Simulation summary

We ran r2SCAN meta-GGA on zirconium disilicide [Pnma] and found that its worst-axis ρ_0λ is 55.3 ×10⁻¹⁶ Ω m².

When PrGa6 [P4/nbm] is calculated with r2SCAN meta-GGA, the worst-axis ρ_0λ is 68.5 ×10⁻¹⁶ Ω m².

When CoNi₆Zn₃ [P2₁/m] is calculated with r2SCAN meta-GGA, the worst-axis ρ_0λ is 14.1 ×10⁻¹⁶ Ω m² and the transport spin polarization is 80 %.

When Mo₂Ga [I4/mmm] is calculated with r2SCAN meta-GGA, the worst-axis ρ_0λ is 9.83 ×10⁻¹⁶ Ω m².

We ran r2SCAN meta-GGA on Ca₂MgIn₈ [P4/mmm] and found that its worst-axis ρ_0λ is 14.6 ×10⁻¹⁶ Ω m².

We ran r2SCAN meta-GGA on NpFe₄Al₈ [I4/mmm] and found that its worst-axis ρ_0λ is 25.4 ×10⁻¹⁶ Ω m² and its transport spin polarization is -3 %.

We ran r2SCAN meta-GGA on Sr₂Au₆ZnSn [C2/m] and found that its worst-axis ρ_0λ is 36.9 ×10⁻¹⁶ Ω m².

We ran r2SCAN meta-GGA on Fe4Ni3Pt [Pmma] and found that its worst-axis ρ_0λ is 11.8 ×10⁻¹⁶ Ω m² and its transport spin polarization is 59 %.

We ran r2SCAN meta-GGA on CaPd4Ag8 [I4/mmm] and found that its worst-axis ρ_0λ is 15.0 ×10⁻¹⁶ Ω m².

When YPd₆Cu [P4/mmm] is calculated with r2SCAN meta-GGA, the worst-axis ρ_0λ is 13.6 ×10⁻¹⁶ Ω m².

When Ba₃InSb₂O₉ [P3̄m1] is calculated with r2SCAN meta-GGA, the worst-axis ρ_0λ is 158 ×10⁻¹⁶ Ω m².

When Pt₂Ag₈Au [C2/m] is calculated with r2SCAN meta-GGA, the worst-axis ρ_0λ is 13.0 ×10⁻¹⁶ Ω m².